DFT results

Formula & Symmetry & System & Theory & Atomic volume [Å^3/atom] \\
\hline
MoSiC2 & P63mc & - & PET-OMat-S (machine-learned potential) & 12 \\
Zr4C2SeS & P-6m2 & 1 + 1 superlattice & r2SCAN & 16 \\
HfScV$_{2}$Al$_{4}$Sb$_{4}$ & C222, No. 21 & 1:1 superlattice & PBE & 19 \\
B3 AlP & - & - & PET-OMAD-S (machine-learned potential) & 20 \\
FeZnSb2 & P-3m1 & - & PET-OMat-S (machine-learned potential) & 20 \\
PdPtGeSi & Pmc2$_{1}$, No. 26 & 1:1 superlattice & PBE & 16 \\